First-principles data

- otherwise H-covered Si(001)-2×1 with rebonded SB steps, reaction GeH3* + H* → GeH2* + H2(g) (elimination from an adsorbed fragment; the group's H leaves with the other site's H, and its Ge atom bonds to that site) at two neighbouring rebonded atoms at a step's foot (Si-GeH3 and Si-H), 4.73 nm² cell: transition-state theory on r2SCAN+rVV10 (remark: not checked against measurements) log10 k (k in s⁻¹) at 400 °C -7.1, log10 k (k in s⁻¹) at 600 °C -2.5, log10 k (k in s⁻¹) at 800 °C 0.4, log10 k (k in s⁻¹) at 1000 °C 2.4
- otherwise clean Si(001)-2×1, with its top layer of Ge, reaction H* + H* → H2(g) (recombinative desorption) at the two atoms of one dimer (Ge-H and Ge-H), 2.36 nm² cell: transition-state theory on rev-vdW-DF2//r2SCAN+rVV10 (remark: r2SCAN+rVV10 missed its lab check on barriers; a higher saddle may lie on the way; other bonds change too; the surface rearranged as it relaxed) log10 k (k in s⁻¹) at 400 °C 0.8, log10 k (k in s⁻¹) at 600 °C 3.8, log10 k (k in s⁻¹) at 800 °C 5.7, log10 k (k in s⁻¹) at 1000 °C 6.9
- α-cristobalite SiO2(101) with single silanols (one OH per surface Si) at 4.9 per nm², reaction O-SiMe3* + BCl3 → O-BCl2* + SiMe3Cl (inhibitor's displacement; following O-H* + SiMe3(NMe2) → O-SiMe3* + HNMe2; the grafted Si is bonded to one O of the surface), 1.63 nm² surface cell: transition-state theory on ωB97M-V//r2SCAN+rVV10 with a CCSD(T) cluster correction (remark: not checked against measurements) log10 of the surface reaction rate constant in s⁻¹, starting from the adsorbed state, at 300 °C -4.5, log10 of the surface reaction rate constant in s⁻¹, starting from the adsorbed state, at 400 °C -2.1